First-principles data

Q: What does rSCAN give for Rb2Sr2AsSb (P4mm)?
A: The theoretical bandgap is 1.35 eV.

Task: estimate the optB86b-vdW result for Ag₃BaSn (Fmm2, no. 42).
Answer: theoretical bandgap 0.00 eV

Task: estimate the LDA result for Ge₂SnSr₂ (P2/m, no. 10).
Answer: theoretical bandgap 0.00 eV

Task: estimate the r2SCAN+D3(BJ)-ATM result for WGa3 (Pmm2).
Answer: theoretical bandgap 0.00 eV

Task: estimate the r2SCAN result for Nb2FeZn3 (R-3m).
Answer: theoretical bandgap 0.00 eV

Task: estimate the revPBE0 result for AlB₂InN₄ (Pm, no. 6) (uniaxially strained by -2.25% along [001]).
Answer: theoretical bandgap 4.44 eV

Q: What does PBEsol give for Ba₂CuNi (R3m, no. 160) (at the lattice parameters of Ba₂PtCu)?
A: The theoretical bandgap is 0.00 eV.

Q: What does DD-r2SCANH give for YScS3 (C2/m)?
A: The theoretical bandgap is 3.03 eV.

Q: What does HISS give for CdO (I4/m, no. 87)?
A: The theoretical bandgap is 2.33 eV.
Experimentally, CdO (Fm-3m) has an optical gap of 2.1 eV (mostly optical data, may exceed electronic gap).

Q: What does HSE06 give for Ni₃RuSi₈ (Pm-3m, no. 221) (+1.6% biaxial strain parallel to (001))?
A: The theoretical bandgap is 0.00 eV.

Q: What does HSE06 give for RbCdTlCl6 (P312) (on the lattice of CsCdTlCl6)?
A: The theoretical bandgap is 3.70 eV.

Q: What does HSE06 give for CaGeNiSn₂ (I4mm, no. 107)?
A: The theoretical bandgap is 0.00 eV.